First-principles data

Q: What does r²SCAN give for Ba3Al10GeO20 in C2/m, No. 12?
A: The average QTAIM charge of Ba is 1.64 e, the average QTAIM charge of Al is 2.57 e, the average QTAIM charge of Ge is 2.55 e and the average QTAIM charge of O is -1.66 e.

Q: What does r²SCAN+U give for PdCrO2 delafossite?
A: The absolute value of the nuclear quadrupole coupling constant of oxygen is 3.11 MHz and the highest nuclear quadrupole resonance frequency of oxygen is 0.931 MHz.

Task: estimate the r²SCAN+U result for Fr2NaNiF6 in I4/mmm, No. 139.
Answer: ⟨μ_spin(Ni)⟩ including induced moments 1 Bohr magnetons

Q: What does r²SCAN give for Ca3Ag2Ge3 in Cmcm, No. 63?
A: The plasma energy ħω_p is 3.11 eV, the v_F,rms is 4.65 ×10⁵ m/s, the product of electrical resistivity ρ and carrier mean free path λ is 25.6 ×10⁻¹⁶ Ω m², the lowest free-carrier plasma energy is 2.09 eV, the plasma frequency along the direction where it is highest is 4.00 eV and the product of resistivity and electron mean free path along the most favourable axis is 16.2 ×10⁻¹⁶ Ω m².

Task: estimate the r²SCAN+rVV10 result for inverse perovskite Ba3SiO.
Answer: average Bader volume per Ba atom 28.9 Å^3, average Bader volume per Si atom 49.1 Å^3 and average Bader volume per O atom 16.2 Å^3

Q: What does r²SCAN give for Na15Sn4 in I-43d?
A: The Im ε_inter at ħω = 0.5 eV is 12, the Im ε_inter at ħω = 0.75 eV is 5.8, the Im ε_inter at ħω = 1 eV is 12, the Im ε_inter at ħω = 1.25 eV is 18, the Im ε_inter at ħω = 1.5 eV is 24 and the Im ε_inter at ħω = 2 eV is 16.

Q: What does r²SCAN give for YRu2Zn2C in P4/mmm, No. 123?
A: The plasma energy ħω_p is 4.24 eV, the v_F,rms is 5.20 ×10⁵ m/s, the product of electrical resistivity ρ and carrier mean free path λ is 14.9 ×10⁻¹⁶ Ω m², the lowest free-carrier plasma energy is 3.77 eV, the plasma frequency along the direction where it is highest is 4.45 eV and the product of resistivity and electron mean free path along the most favourable axis is 13.2 ×10⁻¹⁶ Ω m².

Q: What does r²SCAN give for Sc4RuIr in P4/mmm, No. 123?
A: The average volume per atom is 20.3 Å3/atom.